First-principles data

TiSbP3 (Pm) | vdW-DF-cx (remark: doubtful: it includes the strain energy of another functional's geometry) | mixing enthalpy with respect to Cmmm TiP4 and Cmmm TiSb4: 62.15 meV atom⁻¹